{"formula": "Co(cyclo[C(CHCH3)CHCHCHCH])* → Co* + cyclo[C(CHCH3)CHCHCHCH]* on Al/Co-terminated CoAl(110)", "xc": "rev-vdW-DF2", "remark": "the barrier may be far too high, as the path may not begin at the reactant's lowest pose", "d(Co–C) at the transition state for the bond being cleaved [Å]": 2.36, "magnitude of the imaginary frequency at the transition state in the rigid-slab approximation [1/cm]": 126, "q_ads(TS), net Bader charge [e]": -1.08, "change in forward activation energy on including zero-point energy [eV]": -0.04}
{"formula": "reaction CoCp(CO)* → Co(Cp)* + CO* on Si-terminated CoSi2(111)", "xc": "rev-vdW-DF2", "d(Co–C) at the transition state for the bond being cleaved [Å]": 2.74, "magnitude of the imaginary frequency at the transition state in the rigid-slab approximation [1/cm]": 52, "q_ads(TS), net Bader charge [e]": -0.43, "change in forward activation energy on including zero-point energy [eV]": -0.02}
{"formula": "Co(CH2CCH2)(CO)3(ads) → Co(CO)3(ads) + CH2CCH2(ads) on Co(0001)", "xc": "rev-vdW-DF2", "d(Co–C) at the transition state for the bond being cleaved [Å]": 2.52, "magnitude of the imaginary frequency at the transition state in the rigid-slab approximation [1/cm]": 92, "q_ads(TS), net Bader charge [e]": -1.86, "change in forward activation energy on including zero-point energy [eV]": -0.05}